BaHfAsPO8 [Cm, no. 8], ε_biax = +1.6% in the (100) plane by DFT (PBEsol) -> energy relative to the unstrained cell 3.285 meV/atom, mean in-plane stress, positive in tension 2.351 GPa
Ir2SbAsS2 [P2_1, no. 4], strained +6.75% in shear between [100] and [010] by PET-OMAD-S (machine-learned potential) -> energy relative to the unstrained cell 19.66 meV/atom, shear stress 5.486 GPa